HSE06-D3//r2SCAN+rVV10 gives atomic O adsorbed on α-cristobalite SiO2(101) with 4.9 Cl per nm² (coverage 0.61 per nm², reacted: OCl (with Cl from the surface, on Si)) (remark: not checked against measurements; other products may be lower) a ΔE_ads, reactive, from the gas phase (exothermic < 0) of -2.55 eV.
HSE06-D3//r2SCAN+rVV10 gives Hf(NMe2)4 adsorbed on hydroxylated monoclinic HfO2(-111), with 2.3 terminal OH, 2.3 bridging OH and 2.3 H2O per nm² (coverage 0.76 per nm², reacted: split into HfC6H19N3 (with H from the surface, on Hf and O) and C2H7N (with H from the surface, unbound), 1 Hf-N bond opened) (remark: not checked against measurements; other products may be lower) a ΔE_ads, reactive, from the gas phase (exothermic < 0) of -4.18 eV.